DFT results

crystal; space group; system; method; remark; density of states within about 0.4 eV of the Fermi level [states/eV per atom]
rhombohedral ordered Ge0.875Si0.125; R3; In-for-Si substitution, 1 out of 4; DFT (PBEsol); doubtful: the average over energy may be far from the value at the Fermi level itself, and can even change the other way; 0.192